Computed values

1. NaY4BiTe4 [R-3m]: r²SCAN phonon-limited resistivity at 300 K along the most conductive direction (r2SCAN) 41.73 μΩ-cm, resistivity ratio of the least conductive to the most conductive direction at the r2SCAN level 12.10, ρph(77 K) from Ziman's formula with r2SCAN 12.05 μΩ-cm, temperature coefficient of the phonon-limited resistivity at 300 K in r2SCAN 0.346 % per K, electron transport lifetime τtr at 300 K (Drude model, r2SCAN) 8.5 fs, r2SCAN plasma frequency 3.09 eV
2. half-Heusler MgAgSb: r²SCAN phonon-limited resistivity at 300 K along the most conductive direction (r2SCAN) 33.06 μΩ-cm, resistivity ratio of the least conductive to the most conductive direction at the r2SCAN level 1.00, ρph(77 K) from Ziman's formula with r2SCAN 6.64 μΩ-cm, temperature coefficient of the phonon-limited resistivity at 300 K in r2SCAN 0.348 % per K, electron transport lifetime τtr at 300 K (Drude model, r2SCAN) 24.4 fs, r2SCAN plasma frequency 2.47 eV
3. Zr3AlC3 [P63/mmc]: r²SCAN phonon-limited resistivity at 300 K along the most conductive direction (r2SCAN) 20.93 μΩ-cm, resistivity ratio of the least conductive to the most conductive direction at the r2SCAN level 4.83, ρph(77 K) from Ziman's formula with r2SCAN 2.16 μΩ-cm, temperature coefficient of the phonon-limited resistivity at 300 K in r2SCAN 0.453 % per K, electron transport lifetime τtr at 300 K (Drude model, r2SCAN) 15.3 fs, r2SCAN plasma frequency 3.36 eV
4. PtBe4Al [R-3m]: r²SCAN phonon-limited resistivity at 300 K along the most conductive direction (r2SCAN) 10.55 μΩ-cm